Computed values

formula & space group & functional & electron density of states mass [m_e] & effective density of conduction states at 300 K [per cm³] & distance to the next conduction band of its spin [eV] & hole mass [m_e] & hole density of states mass [m_e] & effective density of valence states at 300 K [per cm³] \\
\hline
monoclinic PbMoP$_2$O$_8$ & C2/c, no. 15 & r2SCAN+U & 8.6 & 6.3e+20 & 0.00 & 7.6 & 9.9 & 7.8e+20 \\